CaNiIn2, slab model of the (001) surface, thickness ≈ 8 Å, Sn substituted for the outermost In
functional: LDA
vacuum work function: 4.4 eV

PtPd2Te3Se3 [R3, no. 146], two-dimensional (2D) nanosheet, 2 ML
functional: HSE06+D3(BJ)
remark: doubtful: this k-mesh is coarse for a metal
vacuum work function: 4.4 eV

Hf2Co3Ge, (10-10) film, about 9 Å thick (on the ordered crystal's own axes), with Mn for the outermost Co
functional: HSE06
remark: doubtful
vacuum work function: 4.2 eV

CaYTeSe [R3m], (11-20) surface, 4.2 Å film
functional: MVS
vacuum work function: 2.5 eV

Fe5Pt4Pd(110) surface [P2/m, no. 10], slab thickness = 9.2 Å
functional: PBEsol
vacuum work function: 4.8 eV

Fe5Ga [Cmmm], (100) surface, 3.9 Å film
functional: r2SCAN+SOC
vacuum work function: 4.6 eV

MgIn2As2 [P63/mmc], (0001) surface, 8.6 Å film
functional: HSE12s
vacuum work function: 4.0 eV

V6Mo2Mn(010) surface [C2/m, no. 12], slab thickness = 8.5 Å
functional: WC
vacuum work function: 4.5 eV

NiS2 [Pnnm], (100) surface, 9.0 Å film
functional: PBEsol
vacuum work function: 5.2 eV

Sc2Co3Al, slab model of the (10-10) surface, around 9 Å in thickness, indices relative to the ordered structure's axes, outermost Co exchanged for Fe
functional: HSE12s
remark: doubtful
vacuum work function: 3.6 eV

TaVMo(100) surface [P4/nmm, no. 129], slab thickness = 6.2 Å
functional: HSE06
vacuum work function: 3.8 eV

RuIrCo4(010) surface [Amm2, no. 38], slab thickness = 5.2 Å
functional: HSE06
remark: doubtful
vacuum work function: 4.3 eV